Computed values

monoclinic Ba4Ag2N (barium silver nitride) [No. 11], (010)-oriented surface, film thickness 11.5 Å; optB88-vdW (remark: doubtful: the cells may differ in a second way, such as a distortion that only some of them made, so their differences needn't come from the stated change); work function 2.25 eV
trigonal NbWIrO9 (niobium tungsten iridium oxide) [No. 143], neutral Nb_i center, 36-site supercell; r²SCAN+SOC; D(E) averaged from about 0.4 eV below to about 0.4 eV above EF 0.306 states/eV per atom
trigonal Fe-Ga-Al compound Fe7GaAl4 (10-10) [No. 164], film thickness 3.5 Å; PBEsol+SOC; work function 4.24 eV
hexagonal WMo2Se2Te4 [No. 187], neutral H_i center, relative to the pure elements, supercell of 36 atoms; rVV10; formation enthalpy 0.58 eV
trigonal CrSeBr [No. 156], neutral V_Se center, 27-site supercell; optB86b-vdW+U; net spin magnetic moment per cell 29 Bohr magnetons; maximum local spin moment 3.769 Bohr magnetons
rhombohedral Sc-Zn-Al compound Sc3Zn8Al [No. 160], Sn_Al center, 1/4 substitution; GGA-PBEsol; D(E) averaged from about 0.4 eV below to about 0.4 eV above EF 0.698 states/eV per atom
Ga7AlAsSb7 [R3m], neutral Al-on-Sb antisite (site 7 of 7), 48-atom cell; r²SCAN (remark: doubtful: the moment doesn't fit the electron count, so bands are partly filled on this k-mesh); net spin magnetic moment per cell 0.715 Bohr magnetons; maximum local spin moment 0.061 Bohr magnetons
Au4In10Bi [P-1], neutral Au vacancy (site 1 of 2), 30-atom cell, from the pure elements; HSE (remark: doubtful: it includes the strain energy of another functional's geometry); formation enthalpy 1.19 eV
tetragonal AgAl3P2Te2 [No. 115]; r²SCAN; average volume per atom 25.2 A^3/atom
rhombohedral Zr6InC (zirconium indium carbide) [No. 148], N_C center, 1/4 substitution; optB88-vdW; D(E) averaged from about 0.4 eV below to about 0.4 eV above EF 1.015 states/eV per atom
rutile VO2 (110) [No. 136], film thickness 9.6 Å; r²SCAN; net spin moment 0.33 μB per atom
orthorhombic CsO2Cl (100) [No. 63], film thickness 12.9 Å; PBEsol+D3; E_vac − E_VBM 4.38 eV
tetragonal URu2Si2 (uranium ruthenium silicide) [No. 139], (100)-oriented surface, film thickness 4.1 Å; r²SCAN (remark: not the ground state; doubtful: this method may have relaxed the cell to another structure than the given one); net spin moment 0.14 μB per atom
tetragonal Mn-Ga-Al compound MnGaAl2 (100) [No. 139], film thickness 7.5 Å; PBEsol+DMFT; calculated E_gap 0.00 eV
Cu3SbSe4 [I-42m], Ga substituting for Sb, 1 in 4; r²SCAN+D3(BJ); energy of substitution -1.51 eV
orthorhombic Fe-Al compound FeAl (001) [No. 74], film thickness 12.2 Å; r²SCAN; D(E) averaged from about 0.2 eV below to about 0.2 eV above EF 0.511 states/eV per atom; spin polarisation in the vicinity of the Fermi level -32.92 %; maximum local spin moment 2.765 Bohr magnetons
trigonal Ta4Al2CN [No. 164], neutral N_i center, relative to the pure elements, supercell of 32 atoms; GGA-PBEsol; formation enthalpy -1.35 eV
orthorhombic ordered NbAs0.375P0.625 [No. 25], Ta_Nb center (site 8 of 8), doped with 12.5% tantalum; r²SCAN; a-axis length 3.372 Å; unit cell dimension b 3.387 Å; unit-cell edge length c 23.18 Å; mean distance between the dopant and its 6 nearest neighbours 2.598 Å; lattice volume change on a per-atom basis -0.157 %
tetragonal ordered In0.4Ga0.4Al0.2As [No. 119]; r²SCAN+SOC; hole conductivity effective mass (directional harmonic mean) 0.102 mₑ
SrTcO3 (strontium technetium oxide), (110) surface slab, ~10 Å thick, indexed on the ordered crystal's axes, outermost O replaced by S; DFT-LDA; electron affinity 4.29 eV
orthorhombic Mg-Sn compound Mg4Sn3 (100) [No. 71], film thickness 4.9 Å; HSE; work function 3.92 eV
rhombohedral Ba2PdGe (barium palladium germanide) [No. 160], (11-20)-oriented surface, film thickness 4.5 Å; GGA-PBEsol; surface energy σ 0.60 J/m²
tetragonal Ru-Fe-Al compound Ru4FeAl5 [No. 123], neutral Al_Ru center (8-fold site), 40-site supercell; r²SCAN+rVV10 (remark: doubtful); D(E) averaged from about 0.4 eV below to about 0.4 eV above EF 0.476 states/eV per atom; net spin magnetic moment per cell 8.848 Bohr magnetons
orthorhombic Sr-Cu-Sn compound SrCuSn2 (001) [No. 63], film thickness 6.8 Å; GGA-PBEsol (remark: doubtful); D(E) averaged from about 0.2 eV below to about 0.2 eV above EF 0.618 states/eV per atom
PdNi2Si4 [R-3m], (10-11) surface, 12.6 Å film; HSE; work function 4.84 eV
Ca2Al3Ga5 [C222]; optB88-vdW (remark: doubtful: it includes the strain energy of another functional's geometry); formation energy from the elements -0.39 eV per atom
orthorhombic InGaNAs (110) [No. 26], film thickness 13.2 Å; DFT-LDA (remark: doubtful: it includes the strain energy of another functional's geometry); surface energy σ 0.75 J/m²
tetragonal InPO4 [No. 82], neutral V_P center, 30-site supercell; GGA-PBEsol; maximum local spin moment 0.221 Bohr magnetons
Y2RhAl8 [P4/mmm], Zn substituting for Al (site 3 of 3), 6.25% Zn; r²SCAN+D3(BJ)-ATM; D(E) averaged from about 0.4 eV below to about 0.4 eV above EF 0.283 states/eV per atom
BeCdHgS3 [P3m1], (11-20) surface, 3.9 Å film; GGA-PBEsol; electron affinity 3.86 eV
tetragonal Mg-Sc-Ni compound MgSc3Ni2 [No. 123]; DFT-LDA; D(E) averaged from about 0.4 eV below to about 0.4 eV above EF 0.842 states/eV per atom
hexagonal Mo-Ni compound MoNi2 (10-11) [No. 191], film thickness 10.2 Å; GAM; work function 4.56 eV